Q: What does r2SCAN give for hexagonal Ga₂Au₂Mg (space group #194)?
A: The bulk modulus is 87 GPa.

Q: What does r2SCAN give for hexagonal AgScGe (space group #189)?
A: The bulk modulus is 103 GPa.

Task: estimate the r2SCAN result for Ti3P (space group P42/n).
Answer: bulk modulus 150 GPa

Q: What does r2SCAN+U give for Li2Fe3F8 (space group P-1)?
A: The bulk modulus is 75 GPa.

Task: estimate the r2SCAN result for BaCuScSe3 (space group Cmcm).
Answer: bulk modulus 55 GPa

Task: estimate the r2SCAN+rVV10 result for Pt2InSb (space group P-6m2).
Answer: bulk modulus 148 GPa

Task: estimate the r2SCAN result for rhombohedral AlIr₃Y₂ (space group #166).
Answer: bulk modulus 172 GPa

Task: estimate the r2SCAN result for BaRh6B4 (space group P6/mmm).
Answer: bulk modulus 188 GPa

Q: What does r2SCAN give for monoclinic Cu₂Ac₃Si₄ (space group #12)?
A: The bulk modulus is 83 GPa.

Q: What does r2SCAN give for cubic Zn₇Cu (space group #225)?
A: The bulk modulus is 99 GPa.

Task: estimate the r2SCAN+rVV10 result for SrHg2In2 (space group I4/mmm).
Answer: bulk modulus 51 GPa

Task: estimate the r2SCAN result for Cd2FeSbO6 (space group P21/c).
Answer: bulk modulus 188 GPa

Q: What does r2SCAN give for tetragonal Mn₆Mg₂CN (space group #123)?
A: The bulk modulus is 101 GPa.

Q: What does r2SCAN+rVV10 give for tetragonal Bi₂NdO₄Cl (space group #123)?
A: The bulk modulus is 79 GPa.

Task: estimate the r2SCAN+U result for orthorhombic Ti₄Cu₃O₁₂ (space group #71).
Answer: bulk modulus 225 GPa

Q: What does r2SCAN+U give for Sr4Fe3O10 (space group I4/mmm)?
A: The bulk modulus is 145 GPa.